{"compound": "Ni2B (dinickel boride)", "space_group": "I4/mcm", "system": "neutral V_{Ni} defect, 24-site supercell, μ_B at the B-rich limit", "method": "DFT-PBE", "remark": "doubtful: it includes the strain energy of another functional's geometry", "formation energy E_f [eV]": 0.92}
{"compound": "In4PAs2Sb", "space_group": "Pmm2", "system": "neutral P_{Sb} defect, 32-atom supercell, elemental reference states", "method": "MACE-MPA-0 (machine-learned potential)", "formation energy E_f [eV]": -0.22}
{"compound": "CoNi2Si6", "space_group": "P-3m1", "system": "neutral Si-on-Ni antisite, 36-atom cell, from the pure elements", "method": "MACE-MPA-0 (machine-learned potential)", "formation energy E_f [eV]": 2.91}
{"compound": "YSc2In2N5 (yttrium scandium indium nitride)", "space_group": "R3m", "system": "neutral V_{N} defect (next to 3 In and 3 Sc), 30-atom supercell, elemental reference states", "method": "DFT-PBE", "formation energy E_f [eV]": 1.84}